| crystal | space group | case | theory | remark | result |
|---|---|---|---|---|---|
| bare β-Si3N4(0001) | - | surface Si atom (bonded to 3 N, and to Cl of the adsorbate; 0.3 Å below the adsorbate-free surface's top heavy atom; Si-N 1.61 to 1.77 Å, Si-adsorbate Cl 2.30 Å) beside intact adsorbed AlCl3, coverage 0.67 per nm² | HSE06 ΔSCF on r2SCAN+rVV10 geometries | its lab check passed, but had no case like this; the surface is metastable, as it has a lower form; at best metastable, as a reacted form is lower | Si 2p3/2 BE (vs. E_vac of the adsorbate-free surface, one-point calibration to experiment) 107.38 eV; Si 2p3/2 relative binding energy (substrate line set to zero) 0.57 eV |
| bixbyite In2O3 | Ia-3 | Er on In's site, C2-symmetric In site, neutral | DFT-r2SCAN | - | smallest eigenvalue of the on-site force-constant matrix of Er 14.7 eV/Å²; middle eigenvalue of the on-site force-constant matrix of Er 17.5 eV/Å²; maximum principal value of the onsite force-constant tensor Φii of the erbium atom 18.7 eV/Å² |
| clean Mo(110) | - | MoO2Cl2 adsorbed on a full inhibitor layer of butanoic acid (bound by nPrCOOH → C4H7O* + O* + ½ H2; 3.9 per nm²), less one molecule per cell,, in-plane cell area 1.54 nm² | transition-state theory on r2SCAN+rVV10 | not checked against measurements; with estimated vibrations | Arrhenius E_des for intact molecular desorption at 400 °C 2.67 eV; log10 of the frequency factor for molecular desorption in s⁻¹ at 400 °C 18.2; log10 of the first-order rate constant for molecular desorption in s⁻¹ at 250 °C -7.6; log10 of the first-order rate constant for molecular desorption in s⁻¹ at 400 °C -1.8; log10 of the first-order rate constant for molecular desorption in s⁻¹ at 550 °C 1.8 |
| methyl-functionalized amorphous SiO2 (model of SiOCH) with 2.8 Si-CH3/nm² and 1.4 OH/nm² | - | NH3 adsorbed on a full inhibitor layer of acetic acid (bound by AcOH + OH* → C2H3O2* + H2O; 0.7 per nm²), 1.45 nm² supercell, gas pressure 10 Pa | transition-state theory on HSE06-D3(BJ)//r2SCAN+rVV10 | r2SCAN+rVV10 missed its lab check on layers' densities and losses; one patch of a glass that a learned potential made; the slab may have a lower form | log10(θ) at adsorption-desorption equilibrium for the intact molecule, 250 °C, reactions ignored -10.0 |
| WSi2 film grown by thermal ALD from successive WOCl4, SiCl4 and H2 exposures, in that order, on Si-terminated tetragonal-phase WSi2(112) | - | doses: 10 Pa for 2 s then 100 Pa for 10 s then 100 Pa for 10 s, with 5 s purges | a mean-field microkinetic model on rev-vdW-DF2 (worse than guessing on published processes) | this model missed its lab check; some by-products' volatility is assumed; saturation is unsure, as dense layers rebuild the surface; no growth of WSi2; that may be false, as this functional puts deposition too far uphill; not yet steady | net Si atom uptake per ALD cycle at 200 °C 0.00 atoms/nm²; net W atom uptake per ALD cycle at 200 °C 0.00 atoms/nm² |
| amorphous InGaZnO4 of low density (5.24 g/cm³) | - | O atom (bonded to 2 In and 1 Ga at 1.79 to 2.12 Å), defect-free, quenched sample 3 | DFT-r2SCAN | such values missed their lab check; a learned potential made the glass | C_Q(¹⁷O) 5.09 MHz; EFG tensor asymmetry 0.32 |
| In-Zn-O in the amorphous phase (In:Zn at. ratio 2:1) | - | O atom (of a hydroxyl; neighbours In at 2.16 Å (which has 6 O), In at 2.30 Å (6 O); H at 0.984 Å; 0.98 Å from the defect) at interstitial H (charge -1; as a hydroxyl; nearest metals Zn at 2.2 Å, In at 2.6 Å, Zn at 2.9 Å, In at 3.1 Å and In at 3.1 Å) | DFT-r2SCAN | not checked against measurements; a learned potential made the glass; the structure isn't a minimum in HSE06; it may ionize in a larger cell; metals trap two of the electrons, and in HSE06 such forms are almost never as stable as charge +1; includes a lasting rearrangement of the glass; without the cell's charged background, about 0.2 eV higher per unit of positive charge; with the core hole its sign may differ | initial-state oxygen 1s core-electron binding energy minus its mean value in the film without defects 0.57 eV; ΔEB(O 1s, initial state) with respect to the same site in the defect-free cell 0.42 eV |
| glassy ZrSiO4 | - | reaction Si-O + H2O → Si-OH + H-O of one molecule with one Si-O bond, attack on Si with 4 O ligands, at one bond of length 1.64 Å selected for a low TS, leaving O attached to 1 Si and 2 Zr at 100° and 137° relative to the bond | r2SCAN+rVV10 | a learned potential made the glass; other bonds change too; the attacked bond doesn't fully break | zero-point vibrational energy correction to the reaction energy (isolated molecule and bare glass as reactants) 0.10 eV |
| alpha-alumina | - | Fe dopant on an Al site, net magnetization 4 μB (q = +1), 5 μB (q = 0), metastable geometry for q = +1 | HISS | such values missed their lab check | FWHM at 0 K of the luminescence from electron capture by a centre of charge +1 0.83 eV |
| freestanding (111)-oriented monoclinic ZrO2 (P21/c) thin film with a thickness of 5 cation layers | - | each surface carrying 3 added NH3 per 49 Å² | r2SCAN+rVV10 | not checked against measurements | surface excess stress parallel to the cell edge of length 7.33 Å (positive values indicate tension) 2.54 N/m; transverse surface stress (90° to the 7.33 Å cell axis, tensile > 0) 0.22 N/m; magnitude of the shear component of the surface stress along the 7.33 Å axis 0.61 N/m |
| MFM capacitor at 0 V (ferroelectric: tetragonal P4mm BaTiO3 (001), both electrodes: Pt (001)) | - | 13 cation planes thick, ending in TiO2, fcc Pt strained to fit the film, abrupt single-domain model, at the interface that the polarization points toward | r2SCAN+rVV10 | not checked against measurements | out-of-plane separation Δz between the film's outermost cations and the electrode's terminating plane 2.03 angstrom; buckling Δz of the first electrode plane 0.00 angstrom; QTAIM charge per unit area on the closer half of the electrode -0.25 e/nm²; average Bader charge per O atom in the film's outermost O layer -1.15 e; maximum vertical offset Δz of the film's O from its outermost cations (positive toward the electrode) -0.11 angstrom |
| asymmetric 14.6° tilt grain boundary about [0001], (5 -9 4 0)/(1 -3 2 0) in hcp Ru | - | - | DFT-r2SCAN | - | excess volume per unit area 0.21 angstrom; shortest Ru-Ru contact 2.38 angstrom |
| Nb in place of one Ni atom 3.8 Å below the Si-terminated NiSi2(111) surface | - | - | rev-vdW-DF2 | a whole plane shifted sideways, so it may depend on the slab's size | vertical position of Nb above the clean surface's outermost atoms -3.56 angstrom; displacement Δr of Nb from its nominal lattice site 0.25 angstrom; distance between Nb and the closest Si atom 2.50 angstrom; Bader effective charge of Nb 0.63 e; maximum atomic displacement d_max in the host 0.62 angstrom |
| elementary step CH3CH2CH2* → CH3CH2CH* + H* over the silicon-terminated (021) facet of C49-phase TiSi2 (axis convention a < c < b) | - | - | harmonic transition-state theory on rev-vdW-DF2 | this method missed its lab check on barriers | lg(k_fwd/s⁻¹) at 200 °C 4.3; lg(k_fwd/s⁻¹) at 300 °C 5.8; lg(k_fwd/s⁻¹) at 400 °C 6.8; 300 °C reverse rate constant per site at unit coverages, log10(k/s⁻¹) 8.9 |
| Cu at the coincidence interface of Mo(110) with Ru(0001) | - | one solute atom per 1.05 nm², matched at 15:16 surface cells, rotated by 24.7°, Ru strained by 3% and 0.9% | DFT-r2SCAN | this method missed its lab check; an idealized interface, with no sites tried inside the Ru | Rice-Wang change in work of separation per solute atom, solute on the Mo fracture surface (negative if embrittling) -0.22 eV; Δ(2γ_int), solute on the Mo fracture surface -0.03 J/m² |
| HfO2 (hafnium oxide) | P2_1/c | (100) face, baddeleyite structure, axes a < b < c, β = 100°, 20.2 Å slab, relaxed in the 1×1 cell, cut between atomic planes 0.72 Å apart, with O outermost on both sides | DFT-r2SCAN | may be a surface state | ionization potential (IP) of the highest occupied state 7.54 eV |